Simulation summary

hexagonal GaN, P_N-V_N pair, charge 0, spin 1/2, about Cs symmetry, nucleus: Ga with 2 N at 1.96 Å, 1 P at 2.26 Å and 1 Ga at 2.65 Å, 3.15 Å from the atom with the most spin
functional: DFT-HSE06
remark: the isotropic part lacks core polarization
⁶⁹Ga isotropic hyperfine coupling: 989 MHz
dipolar hyperfine coupling T(⁶⁹Ga) (A∥ = A_iso + 2T): 33.5 MHz